Formula; Space group; Case; Theory; Result
P2Rh3; P-4m2; -; PBEsol; energy of formation -0.75 eV/atom
PdRuSi4; R-3m; -; LDA; volume 15.1 Å³/atom
Ag3BrCl2Te6; P1; at 1.5 GPa; LDA; calculated band gap 0.00 eV
AlCaCu2; P63/mmc; -; PET-OMAD-S (machine-learned potential); "shear modulus (Hill average) 30.37 GPa; Young's modulus (Hill average) 76.50 GPa; elastic constant C11 148.6 GPa; elastic constant C12 49.56 GPa; elastic constant C13 18.90 GPa; elastic constant C33 61.51 GPa"
FeIr3; Pm-3m; +2.25% biaxial strain in the (111) plane; r2SCAN; "density of states within about 0.4 eV of the Fermi level 0.940 states/eV per atom; largest spin moment on one atom 3.188 μB"
AlB2-type niobium diboride; -; +3.6% biaxial strain in the (10-10) plane; HSE06; "density of states within about 0.2 eV of the Fermi level 0.299 states/eV per atom; mean Fermi velocity 9.613 10⁵ m/s; energy relative to the unstrained cell 47.53 meV/atom; mean in-plane stress, positive in tension 21.58 GPa"
InNZr2; R3m; -; PBEsol; energy of formation -1.22 eV/atom
niobium gallium carbide MAX phase; P63/mmc; -; HSE06; calculated band gap 0.00 eV
AuInSnTe4; I-4; on the lattice of AgInSnTe4; GW (G0W0@r2SCAN); calculated band gap 0.92 eV
HfSe4Sr2; P21/m; -; PBEsol; volume 29.4 Å³/atom
CoNbRu; P63/mmc; -; HSE12; bulk modulus 286 GPa
Ga5In2P7; R3m; +3% uniaxial strain along [0001]; HSE06; calculated smallest direct gap 1.548 eV